LaRu2GeP (I4mm, #107) was studied in r2SCAN, where its bulk modulus equals 126 GPa.